First-principles data

Si2N2O (Cmc21), B on Si's site next to a vacancy of O, in its lowest form at each charge
functional: DD-r2SCAN
remark: not checked against measurements
relaxation volume in charge state 0: -4.0 Å3

the aqueous cleavage of the Si-O bond of Si(OH)3-OPO(OH)2 (a cluster model of phosphosilicate glass) by water (helped by NH3), 3 further explicit waters, etchant at 1 mol/L, associative path
functional: LC-ωPBE-D3(BJ)/SMD//B3LYP-D4
remark: this method missed its lab check
largest free energy barrier at 25 °C measured from the reactants or any preceding minimum: 48.3 kJ/mol
log10(k_Eyring/s⁻¹) per bond at 25 °C with 1 mol/L etchant: 4.3

wurtzite GaN, Ca_Ga–Li_i center, most stable geometry for each charge state
functional: DFT-HSE06
remark: not checked against measurements
relaxation volume in charge state 0: 15.7 Å3
slope of the defect formation energy versus biaxial strain in the (001) plane (tensile positive) for charge state 0: -340 meV/%
minimum ∂E_form/∂ε over orientations, uniaxial tension along [100] with lateral relaxation, charge state 0: -119 meV/%
rate of change of the formation energy with uniaxial-stress tensile strain along [100], q = 0, highest value over orientations: -109 meV/%

Ni(CH2CHCH2)(CH2CCH2) adsorbed on Ni-terminated δ-Ni2Si(100) (axes b < a < c) precovered with 8.6 SiCl per nm², 1.05 nm² cell
functional: rev-vdW-DF2
remark: the surface itself rearranges; the layer rearranges into a lower form than its reference; an adsorbed state may be short-lived
net atoms-in-molecules (AIM) charge of the adsorbate: 0.65 e
Δφ on adsorption: -1.41 eV
maximum harmonic vibrational wavenumber of the adsorbate: 3142 cm^-1

wurtzite AlN (P6_3mc), Ca_Al–Zn_Al center, charge +1, spin 3/2, about Cs symmetry, nucleus: Al with 4 N at 1.86 to 1.89 Å, 3.97 Å from the atom with the most spin, mean of 2 alike
functional: PBEsol on HSE06 geometries
remark: a state with opposed spins is lower; the ground state is unsure
²⁷Al quadrupolar coupling constant: -3.04 MHz
site spin magnetisation (Voronoi-cell integration): 0.002 electrons

a-SiO2 between platinum (111) contacts, mean line of the regular Si atoms 3 to 5.5 Å from the metal in the amorphous SiO2 in a stack
functional: LAK ΔSCF on r2SCAN geometries
remark: one small model of the interface; the stack has a lower, rebuilt form; the oxide's binding energies are probably too high
Si 2p CEBE (zero at E_F, scale calibrated to one measured line): 102.91 eV

gaseous MoCl2(NCMe)2, name: bis(acetonitrile)dichloromolybdenum
functional: binary-encounter-Bethe (BEB) theory on G0W0 levels//ωB97X-D3(BJ)
remark: not checked against measurements
Maxwellian electron-impact ionization rate coefficient at T_e = 2 eV: 2.2e-15 m³/s
Maxwellian electron-impact ionization rate coefficient at T_e = 3 eV: 1.2e-14 m³/s
Maxwellian electron-impact ionization rate coefficient at T_e = 5 eV: 5.8e-14 m³/s
Maxwellian electron-impact ionization rate coefficient at T_e = 10 eV: 2.4e-13 m³/s

gas-phase dissociative ionization e⁻ + NiH(iPr-amd) → Ni(iPr-amd)⁺ + H + 2 e⁻, iPr-amd: N,N'-diisopropylacetamidinato
functional: PBE0-D3(BJ)//ωB97X-D3(BJ)
remark: not checked against measurements
thermochemical threshold E_th(0 K): 8.68 eV

the reaction cyclo[CH2CH2CHCHCH2CHCHCH]* → cyclo[CCHCH2CH2CHCHCH2CH]* + H* on Pt(111)
functional: RPBE//rev-vdW-DF2
barrier height from the adsorbed reactant to the transition state: 0.76 eV

reaction of MoCl5(g) with 5/3 Al(CH3)3(g) to give Mo(s), 5/3 AlCl3(g) and 5/2 C2H6(g)
functional: optB88-vdW//rev-vdW-DF2
remark: this method missed its lab check, putting depositions too far uphill
electronic energy change of the reaction, ΔE: -5.70 eV
thermodynamic driving force as ΔG of reaction at 200 °C, each gas at 1 bar: -5.91 eV
thermodynamic driving force as ΔG of reaction at 300 °C, each gas at 1 bar: -5.98 eV
thermodynamic driving force as ΔG of reaction at 400 °C, each gas at 1 bar: -6.04 eV

WC (P-6m2), interstitial Ga
functional: DFT-r2SCAN
remark: not checked against measurements
solution energy of Ga relative to bulk Ga: 8.02 eV

unsupported 6-cation-layer (100) slab cleaved from ferroelectric o-ZrO2 (Pca21), polar axis c, 1×2 cell, bare, doped with 1 N for O and 1 F for O per 51 Å² cell, dopants in the middle layers
functional: r2SCAN+rVV10
remark: not checked against measurements; the doped film is only metastable; the k-mesh can miss a band edge
ionisation potential referenced to the higher of the two faces' vacuum levels: 7.55 eV
ionisation potential referenced to the lower of the two faces' vacuum levels: 7.41 eV
electron affinity of the surface with the higher vacuum level: 3.71 eV
electron affinity (EA) on the lower-vacuum-level side: 3.57 eV
theoretical electronic band gap (counting any surface states): 3.84 eV